DFT results

A Ga atom (bonded to 4 O at 1.86 to 1.91 Å) in non-crystalline In–Ga–Zn oxide with [In]:[Ga]:[Zn] = 3:1:1 (non-defective cell, melt-quench realization 1) was studied in HSE06 on r2SCAN geometries (remark: such values missed their lab check; a learned potential made the glass; the sign means little, as η is near 1), where its C_Q(⁷¹Ga) equals -9.2 MHz.

An O atom (bonded to 1 In, 1 Ga and 1 Zn at 1.83 to 2.05 Å) in amorphous In-Ga-Zn oxide (In:Ga:Zn = 1:2:1) (defect-free, quenched sample 2) was studied in r2SCAN with semicore states (remark: such values missed their lab check; a learned potential made the glass), where its ¹⁷O C_Q equals 4.28 MHz.